DFT results

Calculations on B at the Σ27 (115)[1-10] symmetric tilt grain boundary in fcc Cu (interstitial, 1.0 solute atoms per nm²) with r2SCAN (remark: may depend on the cell's size) yield a shortest B-Cu distance of 2.01 Å, a Bader charge of the B solute of -0.34 e and an expansion normal to the boundary, relative to the clean one of 0.04 Å.